Within HSE03, rhombohedral Cd₃CoMg₂ (R3̄m, no. 166) is found to have a calculated band gap of 0.00 eV.

orthorhombic Cu₂HfP₂SiSnZr (Pmm2, no. 25) ((1+1) SL) was studied in LAK, where its calculated band gap equals 0.00 eV.

tetragonal RuSi₂ (P4/mmm, no. 123) was studied in PBEsol, where its reflectance at 589 nm equals 38.73 %, its refractive index at 589 nm equals 3.803, its extinction coefficient at 589 nm equals 1.325, its refractive index at 193 nm equals 2.375 and its extinction coefficient at 193 nm equals 2.938.

Within r2SCAN, orthorhombic Ag₂Sb₂SeTe (Pmc2₁, no. 26) ((1+1) SL) is found to have a formation energy of -0.09 eV per atom.

A sheet of Po3Bi2 was studied in r2SCAN+D3(BJ), where its electron affinity equals 4.34 eV.

Within r2SCAN, trigonal AlInRh₂ (P3̄m1, no. 164) ((3+3) SL) is found to have a volume of 14.9 Å³ per atom.

orthorhombic Pb₃S₄Sn (Pmm2, no. 25) was studied in PET-OMAD-S (machine-learned potential), where its formation energy equals -0.53 eV per atom.

YCoBi2 (P4/nmm) was studied in EV93, where its calculated band gap equals 0.00 eV.

tetragonal GeSe₂ (P4₂/nmc, no. 137) was studied in TASK, where its calculated band gap equals 1.15 eV. As measured, GeSe2 (amorphous) has an optical gap of 2.25 eV.

half-Heusler PdSbTm was studied in HSE12 (remark: doubtful: the cells may be in different spin or electronic states, so their differences needn't come from the stated change), where its volume equals 23.3 Å³ per atom.

orthorhombic AgAlSe₂ (Pmn2₁, no. 31) was studied in SCAN+rVV10 (remark: doubtful: it includes the strain energy of another functional's geometry), where its formation energy equals -0.58 eV per atom.

Within N12, cubic CrFeGaRu (F4̄3m, no. 216) is found to have a formation energy of -0.17 eV per atom.

Within rMS-RPBEl, monoclinic NbS₂Se₂Ta (Cm, no. 8) ((1+1) SL) is found to have a density of states within about 0.4 eV of the Fermi level of 0.490 states/eV per atom.

Within r2SCAN, hexagonal C₂GaInV₄ (P6̄m2, no. 187) ((3+3) SL) is found to have a formation energy of -0.53 eV per atom.

Within r2SCAN, orthorhombic AgAuBa₂In (Pmmn, no. 59) ((2+2) SL) is found to have a formation energy of -0.56 eV per atom.

Sr2AgPdAu8 (P-6m2) (2 + 2 superlattice) was studied in r2SCAN, where its formation energy equals -0.49 eV per atom.